Computed values

tetragonal Cr2Ba2OSe2F2 [I4/mmm] by r2SCAN meta-GGA -> imaginary part of the interband dielectric function at 0.5 eV 0.02, imaginary part of the interband dielectric function at 0.75 eV 0.05, imaginary part of the interband dielectric function at 1 eV 0.04, imaginary part of the interband dielectric function at 1.25 eV 0.06, imaginary part of the interband dielectric function at 1.5 eV 0.18, imaginary part of the interband dielectric function at 2 eV 1.2
Pd2As [P-62m] by r2SCAN meta-GGA -> plasma energy ħω_p 4.03 eV, r.m.s. Fermi speed 4.21 ×10⁵ m/s, resistivity–mean free path product (ρλ) 14.7 ×10⁻¹⁶ Ω m², ωp,min 3.82 eV, largest principal value of ωp 4.13 eV, resistivity × MFP along the best axis 14.0 ×10⁻¹⁶ Ω m²
orthorhombic Mn3Sb2O4Br4 [Cmce] by r2SCAN+U+rVV10 -> O 2p electron count per atom (filled states) 5.1, DOS-weighted average of E − E_VBM over occupied O 2p states -4.17 eV, Br 4p electron count per atom (filled states) 5.6, DOS-weighted average of E − E_VBM over occupied Br 4p states -2.54 eV
CuFe2(PO4)3 [R-3c] by r2SCAN+U -> shear elastic modulus 45.4 GPa, Young's modulus E 123 GPa, Poisson's ratio 0.35, volumetric mass density 3.58 g/cc, bulk modulus of elasticity 133 GPa, universal elastic anisotropy (AU) 0.76
monoclinic RhSr3C4 [C2/m] by r2SCAN meta-GGA -> principal EFG component Vzz at the Rh site -22.9 ×10²¹ V/m², asymmetry parameter of the electric field gradient at Rh 0.26
orthorhombic Sn8NiLa4 [Pmm2] by r2SCAN meta-GGA -> mean La Bader volume 24.2 Å3, mean Ni Bader volume 16.7 Å3, mean Sn Bader volume 31.6 Å3
FePt2Al4 [R-3m] by r2SCAN + spin-orbit coupling -> magnetocrystalline anisotropy constant 3.35 MJ/m³, magnetocrystalline anisotropy (MCA) 2.2 meV per magnetic atom
rhombohedral ScRbPo2 [R-3m] by r2SCAN+rVV10 shifted to the HSE06 gap -> computed optical absorption onset relative to Eg 0.56 eV, photon energy at which the direct absorption coefficient reaches 10 μm⁻¹ 2.03 eV, direct absorption coefficient at 589 nm 13 per μm, theoretical maximum power conversion efficiency of a 0.5 μm thick solar cell from direct absorption 15.9 %
cubic NpMgBa2O6 [Fm-3m] by HSE06 hybrid DFT -> computed direct band gap 4.17 eV
rhombohedral Bi2Po2Se [R-3m] by r2SCAN+rVV10 -> average volume per atom 34 Å3/atom
orthorhombic IrCo2Hf3 [Cmmm] by r2SCAN meta-GGA -> imaginary part of the interband dielectric function at 0.5 eV 40, imaginary part of the interband dielectric function at 0.75 eV 26, imaginary part of the interband dielectric function at 1 eV 24, imaginary part of the interband dielectric function at 1.25 eV 18, imaginary part of the interband dielectric function at 1.5 eV 15, imaginary part of the interband dielectric function at 2 eV 14
monoclinic Pt4Y2Ca3 [P21/c] by r2SCAN meta-GGA -> worst-axis resistivity scaling figure of merit ρ0 × λ 39.1 ×10⁻¹⁶ Ω m²
FeCo2Al4 [I4/mmm] by r2SCAN meta-GGA -> formation enthalpy -0.3 eV atom⁻¹
triclinic Cu2Fe3VP6O24 [P1] by r2SCAN+U -> P 3p electron count per atom (filled states) 1.0, DOS-weighted average of E − E_VBM over occupied P 3p states -5.32 eV, O 2p electron count per atom (filled states) 5.1, DOS-weighted average of E − E_VBM over occupied O 2p states -3.15 eV
tetragonal Pt4Pd2Y2P [I4/mmm] by r2SCAN meta-GGA -> imaginary part of the interband dielectric function at 0.5 eV 87, imaginary part of the interband dielectric function at 0.75 eV 46, imaginary part of the interband dielectric function at 1 eV 27, imaginary part of the interband dielectric function at 1.25 eV 16, imaginary part of the interband dielectric function at 1.5 eV 15, imaginary part of the interband dielectric function at 2 eV 15
monoclinic TcNa3O4 [P2/c] by r2SCAN meta-GGA -> depth of the opposite-spin VBM below the overall VBM 2.15 eV, fully spin-polarised energy range at the bottom of the conduction band 0.81 eV